DFT results

## Pt2GeSi, (100)-oriented slab, t_film ≈ 7 Å, surface ∥ parent {110}_tet
PBEsol results
lattice constant a: 4.906 Å
unit cell dimension b: 5.015 Å
average distance from each atom to its closest neighbor: 2.458 Å
vertical height h between the lowest and highest atoms: 5.173 Å

## Al5Sb4Bi [I-4m2]
PBE results
lattice constant a: 4.433 Å
lattice parameter c: 31.27 Å

## V5B2Si [Fmmm]
r2SCAN results
lattice constant a: 8.142 Å
unit cell dimension b: 8.144 Å
lattice parameter c: 10.71 Å

## TaW [Cmmm]
PBE results
lattice constant a: 3.240 Å
unit cell dimension b: 4.628 Å
lattice parameter c: 4.541 Å